DFT results

- titanium monosilicide (TiSi) in No. 62, migration of the fluorine interstitial: RPBE on rescaled r2SCAN geometries (remark: not checked against measurements) activation energy for migration along [010] neglecting zero-point energy 0.71 eV, energy barrier for [010] diffusion with zero-point vibrational energy from r2SCAN 0.70 eV
- NiSi in Pnma, F migration by the interstitial mechanism, on the way F takes a site of Si and pushes that atom out: PBEsol on rescaled r2SCAN geometries (remark: not checked against measurements) activation energy for migration along [010] neglecting zero-point energy 0.48 eV, energy barrier for [010] diffusion with zero-point vibrational energy from r2SCAN 0.44 eV